At the optB88-vdW//rev-vdW-DF2 level, MoO(NH3)(OH)* → MoO(H2O)(NH2)* on the Mo/N-terminated β-Mo2N(001) surface (remark: this method puts whole depositions too far uphill) shows a ΔrE for separately adsorbed species of 0.47 eV. At the RPBE//rev-vdW-DF2 level, the reaction Ru(cymene)(chd)* + O* → Ru(cyclo[C(CH(CH3)2)CHCHC(CH2)CHCH])(chd)* + OH* on Ru(0001) (chd: 1,3-cyclohexadiene, cymene: p-cymene) (remark: this method puts whole depositions too far uphill) shows a ΔrE for separately adsorbed species of -1.08 eV.